{"formula": "Ni(acac)2 adsorbed on Si-terminated NiSi2(111)", "case": "acac: acetylacetonate", "xc": "rev-vdW-DF2", "remark": "this method missed its lab check on binding energies", "ΔG of adsorption at 200 °C and a pressure of 10 Pa, harmonic adsorbate model [eV]": -0.38, "ΔG of adsorption at 300 °C and a pressure of 10 Pa, harmonic adsorbate model [eV]": -0.08, "ΔG of adsorption at 400 °C and a pressure of 10 Pa, harmonic adsorbate model [eV]": 0.21}
{"formula": "Al(acac)(CH3)2/Mo(110)", "case": "acac: acetylacetonate", "xc": "optB88-vdW//rev-vdW-DF2", "remark": "the same calculation in rev-vdW-DF2 missed its lab check on binding energies; some starts fell apart, so it may be short-lived", "ΔG of adsorption at 200 °C and a pressure of 10 Pa, harmonic adsorbate model [eV]": -1.36, "ΔG of adsorption at 300 °C and a pressure of 10 Pa, harmonic adsorbate model [eV]": -1.02, "ΔG of adsorption at 400 °C and a pressure of 10 Pa, harmonic adsorbate model [eV]": -0.69}
{"formula": "SiH3Cl adsorbed on Ni-terminated δ-Ni2Si(100) (axes b < a < c)", "xc": "r2SCAN+rVV10//rev-vdW-DF2", "remark": "the same calculation in rev-vdW-DF2 missed its lab check on binding energies", "ΔG of adsorption at 200 °C and a pressure of 10 Pa, harmonic adsorbate model [eV]": -0.89, "ΔG of adsorption at 300 °C and a pressure of 10 Pa, harmonic adsorbate model [eV]": -0.63, "ΔG of adsorption at 400 °C and a pressure of 10 Pa, harmonic adsorbate model [eV]": -0.38}
{"formula": "Si-terminated TiSi(210) slab with HI adsorbed (bulk axes b < c < a)", "xc": "rev-vdW-DF2", "remark": "this method missed its lab check on binding energies", "ΔG of adsorption at 200 °C and a pressure of 10 Pa, harmonic adsorbate model [eV]": 0.41, "ΔG of adsorption at 300 °C and a pressure of 10 Pa, harmonic adsorbate model [eV]": 0.63, "ΔG of adsorption at 400 °C and a pressure of 10 Pa, harmonic adsorbate model [eV]": 0.85}
{"formula": "1,3-cyclohexadiene/Ru(0001) adsorption system", "case": "chd: 1,3-cyclohexadiene", "xc": "r2SCAN+rVV10//rev-vdW-DF2", "remark": "the same calculation in rev-vdW-DF2 missed its lab check on binding energies", "ΔG of adsorption at 200 °C and a pressure of 10 Pa, harmonic adsorbate model [eV]": -1.57, "ΔG of adsorption at 300 °C and a pressure of 10 Pa, harmonic adsorbate model [eV]": -1.29, "ΔG of adsorption at 400 °C and a pressure of 10 Pa, harmonic adsorbate model [eV]": -1.01}
{"formula": "HN(CH3)2 adsorbed on Si-terminated hexagonal MoSi2(10-11)", "xc": "rev-vdW-DF2", "remark": "this method missed its lab check on binding energies", "ΔG of adsorption at 200 °C and a pressure of 10 Pa, harmonic adsorbate model [eV]": 0.06, "ΔG of adsorption at 300 °C and a pressure of 10 Pa, harmonic adsorbate model [eV]": 0.32, "ΔG of adsorption at 400 °C and a pressure of 10 Pa, harmonic adsorbate model [eV]": 0.57}
{"formula": "CH3CH(CH3)NCCH2 adsorbed on Ni/Si-terminated NiSi(111)", "xc": "RPBE//rev-vdW-DF2", "remark": "the same calculation in rev-vdW-DF2 missed its lab check on binding energies", "ΔG of adsorption at 200 °C and a pressure of 10 Pa, harmonic adsorbate model [eV]": 0.26, "ΔG of adsorption at 300 °C and a pressure of 10 Pa, harmonic adsorbate model [eV]": 0.57, "ΔG of adsorption at 400 °C and a pressure of 10 Pa, harmonic adsorbate model [eV]": 0.88}
{"formula": "AlHI2 adsorbed on Al-terminated θ-CuAl2(001)", "xc": "rev-vdW-DF2", "remark": "this method missed its lab check on binding energies", "ΔG of adsorption at 200 °C and a pressure of 10 Pa, harmonic adsorbate model [eV]": -0.66, "ΔG of adsorption at 300 °C and a pressure of 10 Pa, harmonic adsorbate model [eV]": -0.39, "ΔG of adsorption at 400 °C and a pressure of 10 Pa, harmonic adsorbate model [eV]": -0.13}
{"formula": "AlCpI2 adsorbed on Al-terminated Al3Ta(110)", "xc": "optB88-vdW//rev-vdW-DF2", "remark": "the same calculation in rev-vdW-DF2 missed its lab check on binding energies", "ΔG of adsorption at 200 °C and a pressure of 10 Pa, harmonic adsorbate model [eV]": -1.18, "ΔG of adsorption at 300 °C and a pressure of 10 Pa, harmonic adsorbate model [eV]": -0.89, "ΔG of adsorption at 400 °C and a pressure of 10 Pa, harmonic adsorbate model [eV]": -0.61}
{"formula": "RhF5 adsorbed on the Rh(111) surface", "xc": "RPBE//rev-vdW-DF2", "remark": "the same calculation in rev-vdW-DF2 missed its lab check on binding energies", "ΔG of adsorption at 200 °C and a pressure of 10 Pa, harmonic adsorbate model [eV]": -1.79, "ΔG of adsorption at 300 °C and a pressure of 10 Pa, harmonic adsorbate model [eV]": -1.50, "ΔG of adsorption at 400 °C and a pressure of 10 Pa, harmonic adsorbate model [eV]": -1.22}
{"formula": "C2H4 adsorbed on Si-terminated Mo3Si(110)", "xc": "rev-vdW-DF2", "remark": "this method missed its lab check on binding energies", "ΔG of adsorption at 200 °C and a pressure of 10 Pa, harmonic adsorbate model [eV]": 0.41, "ΔG of adsorption at 300 °C and a pressure of 10 Pa, harmonic adsorbate model [eV]": 0.66, "ΔG of adsorption at 400 °C and a pressure of 10 Pa, harmonic adsorbate model [eV]": 0.90}
{"formula": "CO2 adsorbed on Al-terminated RuAl(100)", "xc": "r2SCAN+rVV10//rev-vdW-DF2", "remark": "the same calculation in rev-vdW-DF2 missed its lab check on binding energies", "ΔG of adsorption at 200 °C and a pressure of 10 Pa, harmonic adsorbate model [eV]": -0.57, "ΔG of adsorption at 300 °C and a pressure of 10 Pa, harmonic adsorbate model [eV]": -0.31, "ΔG of adsorption at 400 °C and a pressure of 10 Pa, harmonic adsorbate model [eV]": -0.06}
{"formula": "NO adsorbed on the W(110) surface", "xc": "RPBE//rev-vdW-DF2", "remark": "the same calculation in rev-vdW-DF2 missed its lab check on binding energies; some starts fell apart, so it may be short-lived", "ΔG of adsorption at 200 °C and a pressure of 10 Pa, harmonic adsorbate model [eV]": -1.76, "ΔG of adsorption at 300 °C and a pressure of 10 Pa, harmonic adsorbate model [eV]": -1.50, "ΔG of adsorption at 400 °C and a pressure of 10 Pa, harmonic adsorbate model [eV]": -1.24}
{"formula": "CH2CO surface species on a CoSi2(111) slab with silicon termination", "xc": "optB88-vdW//rev-vdW-DF2", "remark": "the same calculation in rev-vdW-DF2 missed its lab check on binding energies", "ΔG of adsorption at 200 °C and a pressure of 10 Pa, harmonic adsorbate model [eV]": -0.23, "ΔG of adsorption at 300 °C and a pressure of 10 Pa, harmonic adsorbate model [eV]": 0.05, "ΔG of adsorption at 400 °C and a pressure of 10 Pa, harmonic adsorbate model [eV]": 0.33}
{"formula": "CH3Cl adsorbed on Sc/Si-terminated ScSi(010) (axes c < a < b)", "xc": "r2SCAN+rVV10//rev-vdW-DF2", "remark": "the same calculation in rev-vdW-DF2 missed its lab check on binding energies; the program warned about an electronic state", "ΔG of adsorption at 200 °C and a pressure of 10 Pa, harmonic adsorbate model [eV]": 0.41, "ΔG of adsorption at 300 °C and a pressure of 10 Pa, harmonic adsorbate model [eV]": 0.61, "ΔG of adsorption at 400 °C and a pressure of 10 Pa, harmonic adsorbate model [eV]": 0.82}
{"formula": "SiH3N(CH3)2 adsorbed on Si-terminated tetragonal WSi2(112)", "xc": "r2SCAN+rVV10//rev-vdW-DF2", "remark": "the same calculation in rev-vdW-DF2 missed its lab check on binding energies", "ΔG of adsorption at 200 °C and a pressure of 10 Pa, harmonic adsorbate model [eV]": -0.02, "ΔG of adsorption at 300 °C and a pressure of 10 Pa, harmonic adsorbate model [eV]": 0.26, "ΔG of adsorption at 400 °C and a pressure of 10 Pa, harmonic adsorbate model [eV]": 0.53}
{"formula": "HMe-amd adsorbed on Si-terminated MnP-type RhSi(011) (axes b < a < c)", "case": "HMe-amd: N,N'-dimethylacetamidine", "xc": "rev-vdW-DF2", "remark": "this method missed its lab check on binding energies", "ΔG of adsorption at 200 °C and a pressure of 10 Pa, harmonic adsorbate model [eV]": -0.70, "ΔG of adsorption at 300 °C and a pressure of 10 Pa, harmonic adsorbate model [eV]": -0.43, "ΔG of adsorption at 400 °C and a pressure of 10 Pa, harmonic adsorbate model [eV]": -0.16}
{"formula": "SiHF3 adsorbed on the Ir(111) surface", "xc": "rev-vdW-DF2", "remark": "this method missed its lab check on binding energies", "ΔG of adsorption at 200 °C and a pressure of 10 Pa, harmonic adsorbate model [eV]": 0.88, "ΔG of adsorption at 300 °C and a pressure of 10 Pa, harmonic adsorbate model [eV]": 1.09, "ΔG of adsorption at 400 °C and a pressure of 10 Pa, harmonic adsorbate model [eV]": 1.30}
{"formula": "C6H6 adsorbed on Al-terminated Al3Ti(110)", "xc": "rev-vdW-DF2", "remark": "this method missed its lab check on binding energies", "ΔG of adsorption at 200 °C and a pressure of 10 Pa, harmonic adsorbate model [eV]": 0.59, "ΔG of adsorption at 300 °C and a pressure of 10 Pa, harmonic adsorbate model [eV]": 0.81, "ΔG of adsorption at 400 °C and a pressure of 10 Pa, harmonic adsorbate model [eV]": 1.02}
{"formula": "Al(EtCp) adsorbed on Al/Ni-terminated NiAl(110)", "xc": "optB88-vdW//rev-vdW-DF2", "remark": "the same calculation in rev-vdW-DF2 missed its lab check on binding energies", "ΔG of adsorption at 200 °C and a pressure of 10 Pa, harmonic adsorbate model [eV]": -1.13, "ΔG of adsorption at 300 °C and a pressure of 10 Pa, harmonic adsorbate model [eV]": -0.85, "ΔG of adsorption at 400 °C and a pressure of 10 Pa, harmonic adsorbate model [eV]": -0.57}
{"formula": "SiH2Cl2 adsorbed on Si-terminated C54-TiSi2(111)", "xc": "optB88-vdW//rev-vdW-DF2", "remark": "the same calculation in rev-vdW-DF2 missed its lab check on binding energies; some starts fell apart, so it may be short-lived", "ΔG of adsorption at 200 °C and a pressure of 10 Pa, harmonic adsorbate model [eV]": 0.76, "ΔG of adsorption at 300 °C and a pressure of 10 Pa, harmonic adsorbate model [eV]": 1.00, "ΔG of adsorption at 400 °C and a pressure of 10 Pa, harmonic adsorbate model [eV]": 1.24}
{"formula": "adsorbed H2O on Al/Rh-terminated RhAl(110)", "xc": "optB88-vdW//rev-vdW-DF2", "remark": "the same calculation in rev-vdW-DF2 missed its lab check on binding energies", "ΔG of adsorption at 200 °C and a pressure of 10 Pa, harmonic adsorbate model [eV]": 0.53, "ΔG of adsorption at 300 °C and a pressure of 10 Pa, harmonic adsorbate model [eV]": 0.74, "ΔG of adsorption at 400 °C and a pressure of 10 Pa, harmonic adsorbate model [eV]": 0.95}
{"formula": "CH2NH adspecies on the Si-terminated (011) surface of PtSi (cell axes b < a < c)", "xc": "RPBE//rev-vdW-DF2", "remark": "the same calculation in rev-vdW-DF2 missed its lab check on binding energies", "ΔG of adsorption at 200 °C and a pressure of 10 Pa, harmonic adsorbate model [eV]": -0.17, "ΔG of adsorption at 300 °C and a pressure of 10 Pa, harmonic adsorbate model [eV]": 0.09, "ΔG of adsorption at 400 °C and a pressure of 10 Pa, harmonic adsorbate model [eV]": 0.35}
{"formula": "Nb(CH3)3Cl2 surface species on a NbSi2(10-12) slab with silicon termination", "xc": "optB88-vdW//rev-vdW-DF2", "remark": "the same calculation in rev-vdW-DF2 missed its lab check on binding energies", "ΔG of adsorption at 200 °C and a pressure of 10 Pa, harmonic adsorbate model [eV]": 0.18, "ΔG of adsorption at 300 °C and a pressure of 10 Pa, harmonic adsorbate model [eV]": 0.53, "ΔG of adsorption at 400 °C and a pressure of 10 Pa, harmonic adsorbate model [eV]": 0.88}